Computed values

| Crystal | Space group | System | Functional | Remark | Result |
|---|---|---|---|---|---|
| Nb5C4N | #166 | Se_{N}, 1 out of 4 | HSE06 | - | N(E) within ~0.4 eV of EF 0.291 states/eV per atom |
| TaSe2 | P-6m2 | - | r²SCAN+D3(BJ)-ATM | - | N(E) within ~0.4 eV of EF 0.636 states/eV per atom |
| CaAu7 | #225 | neutral Ca_{Au} (next to 10 Au and 2 Ca), simulation box of 32 atoms | MS1 | - | N(E) within ~0.4 eV of EF 0.316 states/eV per atom |
| TiAl5 | #65 | neutral H_{i}, simulation box of 36 atoms | AM05 | - | N(E) within ~0.4 eV of EF 0.570 states/eV per atom |
| rock-salt tantalum(IV) carbide | - | As_{Ta}, 1 out of 27 | N12-SX | - | N(E) within ~0.4 eV of EF 0.205 states/eV per atom |
| Ti10Al3Sb3 | P-62m | neutral Sb-on-Al antisite, 32-atom cell | r2SCAN | - | N(E) within ~0.4 eV of EF 0.792 states/eV per atom |
| VFe4Au | #216 | - | EV93 | doubtful | N(E) within ~0.4 eV of EF 0.680 states/eV per atom; spin polarization near the Fermi level -13.64 %; max. atomic spin moment ms 2.029 μB |
| TiNb3S6 | P6322 | P substituting for S, 1 in 24 | r2SCAN | - | N(E) within ~0.4 eV of EF 0.242 states/eV per atom; spin polarization near the Fermi level 45.15 %; total magnetic moment per cell 3.059 μB; max. atomic spin moment ms 0.841 μB |
| Hf2Zr10AlGaSb4 | Imm2 | - | HSE06 | - | N(E) within ~0.4 eV of EF 0.305 states/eV per atom; alloy formation enthalpy from the Amm2 parent compounds HfZr5GaSb2 and HfZr5AlSb2 0.153 meV atom⁻¹ |
| Ta6Nb5 | C2/m | neutral Nb-on-Ta antisite (site 1 of 3), 33-atom cell | PBEsol | - | N(E) within ~0.4 eV of EF 1.346 states/eV per atom |
| Y2Ga3Al3 | R-3m | - | HSE06 | - | N(E) within ~0.4 eV of EF 0.296 states/eV per atom |
| Ir4ZnSn7 | #227 | pair in the far arrangement | vdW-DF3-opt1 | doubtful | N(E) within ~0.4 eV of EF 0.526 states/eV per atom |